Calculated properties

Within r2SCAN+D3(BJ), Zr2TiSnS2Se6 [Cm] (2 + 2 superlattice) is found to have a mean nearest-neighbour (NN) distance of tin for a coordination number of 6 of 2.664 Å and a mean nearest-neighbour (NN) distance of titanium for a coordination number of 6 of 2.542 Å.